Ru4PtAl5 (P4/mmm); PBEsol; lowest zone-center optical phonon frequency (negative if imaginary) 69.72 1/cm
Sr2FeAuO6 (R-3); r2SCAN (remark: not the ground state; doubtful); lowest zone-center optical phonon frequency (negative if imaginary) 57.93 1/cm
Nb2PtAl3 (Cmmm), (001) biaxial strain, ε = +2%; r2SCAN; lowest zone-center optical phonon frequency (negative if imaginary) 66.51 1/cm
AgSbSe (C2/m); r2SCAN; lowest zone-center optical phonon frequency (negative if imaginary) 25.94 1/cm
Ga4AlP3As2 (R3m); PET-MAD-S 1.6 (machine-learned potential); lowest zone-center optical phonon frequency (negative if imaginary) 48.06 1/cm; orientation-averaged phonon thermal conductivity at room temperature 28.62 W/(m·K); in-plane (⊥ c) lattice thermal conductivity at room temperature 33.65 W/(m·K); c-axis lattice thermal conductivity at room temperature 18.56 W/(m·K); isotropic average of the lattice thermal conductivity tensor at room temperature in the absence of isotopic disorder 29.19 W/(m·K)
LaMgAsO (P4/nmm); HSE06; lowest zone-center optical phonon frequency (negative if imaginary) 54.36 1/cm
NbWMoSi6 (Fmm2); PBEsol; lowest zone-center optical phonon frequency (negative if imaginary) 144.2 1/cm; EPC constant λ 0.216; conduction-electron mean free path at room temperature 11.49 nm
Cd2Ga2O5 (R3m); PBEsol; lowest zone-center optical phonon frequency (negative if imaginary) 36.84 1/cm
Zr4O (Pm-3m); rev-vdW-DF2; lowest zone-center optical phonon frequency (negative if imaginary) 152.5 1/cm
AuCd2AlSe4 (I-42m), constrained to the AgCd2AlSe4 lattice; N12; lowest zone-center optical phonon frequency (negative if imaginary) 11.33 1/cm
Ca2LaNbO6 (R3), (0001)-plane biaxial strain: +2%, cell clamped out of plane; r2SCAN; lowest zone-center optical phonon frequency (negative if imaginary) 125.6 1/cm; average electronic part of the relative permittivity 4.117; zero-frequency electronic refractive index (directional average) 2.029; birefringence Δn (ne − no) -0.062
Hf4ZrS9Te (P3m1), uniaxially strained by +3% along [11-20]; r2SCAN+D3(BJ); lowest zone-center optical phonon frequency (negative if imaginary) 12.06 1/cm
MgSnTe2 (R-3m), P = 0.5 GPa; r2SCAN; lowest zone-center optical phonon frequency (negative if imaginary) 44.96 1/cm
CsRb2VO4 (I-42m), at 2.5 GPa; PBEsol; lowest zone-center optical phonon frequency (negative if imaginary) 33.83 1/cm; average electronic part of the relative permittivity 3.092; zero-frequency electronic refractive index (directional average) 1.758; birefringence Δn (ne − no) 0.004
SnZn4Se5 (Imm2); r2SCAN; lowest zone-center optical phonon frequency (negative if imaginary) 22.47 1/cm; average electronic part of the relative permittivity 7.400; zero-frequency electronic refractive index (directional average) 2.720
Ta3GeC (Cmcm); PET-OMAD-S (machine-learned potential); lowest zone-center optical phonon frequency (negative if imaginary) 80.95 1/cm
chalcopyrite CuBSe2 (I-42d), -1.5% biaxial strain in the (100) plane; r2SCAN; lowest zone-center optical phonon frequency (negative if imaginary) 73.95 1/cm
Mg2CoSn (P63/mmc), -2% uniaxial strain along [11-20]; r2SCAN; lowest zone-center optical phonon frequency (negative if imaginary) 83.76 1/cm
Cd2GaBiO6 (R3); PBEsol; lowest zone-center optical phonon frequency (negative if imaginary) 92.91 1/cm
Cu2CdGeSe3Te (Cm), uniaxially strained by -0.5% along [010]; r2SCAN; lowest zone-center optical phonon frequency (negative if imaginary) 45.63 1/cm
PbCd2ZnSe4 (Pm); HSE06; lowest zone-center optical phonon frequency (negative if imaginary) 22.36 1/cm
Mn2Fe (C2/c); HSE06; lowest zone-center optical phonon frequency (negative if imaginary) 62.58 1/cm
AuSn2 (Pnnm), (010)-plane biaxial strain: +4.5%, cell clamped out of plane; r2SCAN; lowest zone-center optical phonon frequency (negative if imaginary) 45.26 1/cm
Ti3AlB (Pm-3m); LDA; lowest zone-center optical phonon frequency (negative if imaginary) 203.7 1/cm